PBEsol + harmonic transition-state theory on rescaled r²SCAN geometries and vibrations run on molybdenum mononitride (MoN) (Pnma, no. 62), interstitial H (H_i) diffusion, without tunneling correction, fastest diffusion direction [010] (remark: not checked against measurements; most of the impurity would be trapped at vacancies, so a measured diffusivity would be lower) finished: log10 diffusivity (m²/s, T = 100 °C) = -20.3, log10 diffusivity (m²/s, T = 400 °C) = -13.9, log10 diffusivity (m²/s, T = 800 °C) = -10.9, activation energy for diffusion from the Arrhenius slope at 400 °C = 1.07 eV, common logarithm of the diffusion frequency factor D₀ in m²/s at 400 °C = -5.8